At the HSE06 + SOC level, holes in the valence band of magnesium indium selenide (MgIn2Se4) [R-3m] shows a maximum PF/τ at 300 K of 6.7 ×10¹⁰ W/(m K² s), a maximum PF/τ at 600 K of 21 ×10¹⁰ W/(m K² s) and a maximum PF/τ at 900 K of 36 ×10¹⁰ W/(m K² s).
According to r²SCAN, Sr4HfZr3O12 [P-1] (absolute temperature 600 K) has a κL,a of 2.2 W/(m·K), a lattice thermal conductivity κl in the b direction of 2.1 W/(m·K) and a κ_lat (c axis) of 2.2 W/(m·K).
According to r2SCAN+rVV10 and r2SCAN, lithium tartrate (C4H4Li2O6) [Cc] has a strongest infrared line wavenumber of 3101 cm⁻¹, an IIR of the strongest band of 2626 km/mol, a total integrated IR intensity of 11294 km/mol and a maximum polar-mode LO frequency ωLO of 3181 cm⁻¹.
At the r2SCAN+rVV10 level, BaGaAlTe4 [P4/nbm] (absolute temperature 600 K) shows a κL ∥ a (within one 100 nm grain) of 0.61 W/(m·K), a b-axis lattice thermal conductivity of a single 100 nm grain of 0.61 W/(m·K) and an intragranular κ_lat along the c axis (grain size 100 nm) of 0.91 W/(m·K).
At the r2SCAN+rVV10 level, HgInPSe [R3m] shows a root-mean-square displacement of mercury along the c axis at 298 K of 0.139 Å, an rms vibrational amplitude of mercury in a direction perpendicular to c at 298 K of 0.208 Å, a root-mean-square displacement of indium along the c axis at 298 K of 0.126 Å, an rms vibrational amplitude of indium in a direction perpendicular to c at 298 K of 0.115 Å, a root-mean-square displacement of phosphorus along the c axis at 298 K of 0.123 Å and an rms vibrational amplitude of phosphorus in a direction perpendicular to c at 298 K of 0.107 Å.
According to r²SCAN, ScNi4As2 [P4_2/mnm] has a Drude plasma frequency of 2.9 eV, a Fermi-surface rms of the electron group velocity of 0.29 ×10⁶ m/s, a sum of the spin-up and spin-down DOS at the Fermi energy of 0.52 per eV per atom, an EPC constant λ of 0.26, a λtr of 0.26 and a λtr-weighted median phonon energy of 18 meV.
According to HSE06 + SOC, electron carriers in monoclinic strontium metaniobate has a S (300 K, doping 1e+18 cm⁻³) of -622 μV/K, a S (300 K, doping 1e+19 cm⁻³) of -424 μV/K, a S (300 K, doping 1e+20 cm⁻³) of -232 μV/K and a S (300 K, doping 1e+21 cm⁻³) of -80 μV/K.
At the r2SCAN+rVV10 level, Y2NBr2Cl [C2/m] shows an Y root mean square displacement (1D RMSD) at 0 K of 0.038 Å, a N root mean square displacement (1D RMSD) at 0 K of 0.056 Å, a Br root mean square displacement (1D RMSD) at 0 K of 0.045 Å and a Cl root mean square displacement (1D RMSD) at 0 K of 0.054 Å.
According to HSE06, pyrochlore neodymium zirconate has an ε∞ of 4.17, an index of refraction of 2.04, an optical anisotropy Δn of 0.000, a reflectivity below the band gap of 0.117 and an electronic polarizability αe of 18.8 Å³ per formula unit.
At the r²SCAN level, the N 1s core level of zeta-Mn2N [Pbcn] (reference: TiN, in space group 225) shows a Fermi-referenced EB of 397.21 eV, a core-level shift (CLS) of 0.04 eV, an initial-state BE shift of 0.20 eV and a core-hole screening contribution to the binding energy shift of -0.16 eV.
At the r2SCAN and r2SCAN+rVV10 level, CuCdAlTe3 [Cm] (remark: signs depend on the cell's orientation) shows an electronic part of the linear electro-optic coefficient r11 of -4.19 pm/V, an electronic part of the linear electro-optic coefficient r33 of 2.91 pm/V, an electronic part of the linear electro-optic coefficient r31 of 2.22 pm/V, an electronic part of the linear electro-optic coefficient r53 of 2.24 pm/V, an electronic part of the linear electro-optic coefficient r21 of 2.19 pm/V and an electronic part of the linear electro-optic coefficient r42 of -1.59 pm/V.
According to r²SCAN, monoclinic Cu2SiS3 (remark: signs depend on the cell's orientation) has a d11 of 1.2 pC/N, a d12 of -0.6 pC/N, a d13 of -0.4 pC/N, a d15 of -0.8 pC/N, a d24 of -1.1 pC/N and a d26 of -1.6 pC/N.